- ReSSe (P3m1): r²SCAN+D3(BJ) enthalpy of formation -0.26 eV per atom
- ordered Ta₀.₅Nb₀.₅WCo₄ (P3m1), under uniaxial strain of -1.5% in the [1-100] direction: HISS+SOC electronic density of states near the Fermi level (within about 0.4 eV) 0.621 states/eV per atom